{"compound": "GeSi2O6", "space_group": "C2, #5", "system": "[100] axis strained uniaxially by -2.4%", "method": "HSE06", "theoretical smallest direct gap [eV]": 6.747}
{"compound": "TlAgI2", "space_group": "I4/mcm, #140", "system": "(001)-plane biaxial strain: +1%", "method": "HSE06@PBE", "theoretical smallest direct gap [eV]": 1.787}
{"compound": "Li8PbO6 (octalithium plumbate)", "space_group": "R-3, #148", "method": "LDA", "theoretical smallest direct gap [eV]": 2.623}
{"compound": "TaPb2ScO6", "space_group": "Pmm2, #25", "system": "(001)-plane biaxial strain: -0.5%", "method": "HSE06", "theoretical smallest direct gap [eV]": 3.778}
{"compound": "half-Heusler TiPtGe", "space_group": "F-43m", "system": "+2.4% uniaxial strain along [001], other dimensions held", "method": "r2SCANh", "theoretical smallest direct gap [eV]": 2.403}
{"compound": "Ba2CsBr5", "space_group": "I4/mcm, #140", "method": "HSE06@PBE", "theoretical smallest direct gap [eV]": 5.603}
{"compound": "delafossite CuInO2", "space_group": "R-3m", "system": "-2% biaxial strain in the (0001) plane", "method": "revPBE", "remark": "doubtful: the gap is so narrow that the bands may be crossed or inverted", "theoretical smallest direct gap [eV]": 0.497}
{"compound": "SnSi4C5", "space_group": "I-4", "system": "at 12 GPa", "method": "PBE+D3", "theoretical smallest direct gap [eV]": 2.147}